Q: What does PBEsol give for site-exchange disorder in titanium trialuminide (space group I4/mmm) (D0₂₂-type, Bragg-Williams order parameter 0.00, ordered: 1, random: 0) (remark: a cell changed shape, which a film might not allow)?
A: The shortest distance from Ti to the nearest Ti is 2.72 Å, the shortest distance from Ti to the nearest Al is 2.69 Å and the shortest distance from Al to the nearest Al is 2.69 Å.